Calculated properties

Formula & System & Theory & Remark & Voronoi atomic spin population ρ [electrons] \\
\hline
monoclinic HfO₂ & F–Sr defect pair (F(O)–Sr(Hf)), charge 0, spin 1/2, on the O site with 3 Hf at a mean 2.08 Å, about C1 symmetry, nucleus: Hf with 7 O at 2.02 to 2.43 Å, 2.03 Å from the atom with the most spin & PBEsol on HSE06 geometries & this charge is never the stable one & -0.010 \\
4H-SiC & Sc–C defect pair (Sc(Si)–Cᵢ), 4H polytype, charge -2, spin 1/2, on the quasi-cubic site of Si, about Cs symmetry, nucleus: Si with 4 C at 1.73 to 1.88 Å, 1.73 Å from the atom with the most spin, mean of 2 alike & DD-PBE0 on HSE06 geometries & - & 0.025 \\